Computed values

With r2SCAN, we obtain for the C-Al pair (C(i)–Al(Si)) in silicon (charge 0, C2v symmetry, atom: the defect's Al, with 1 C and 4 Si as neighbours) a largest eigenvalue of the on-site force-constant matrix (all other atoms held fixed) of 20.7 eV/Å², a second-largest eigenvalue of the single-atom Hessian (all other atoms frozen) of 16.3 eV/Å² and a minimum principal value of the onsite force-constant tensor Φii (all other atoms clamped) of 1.99 eV/Å².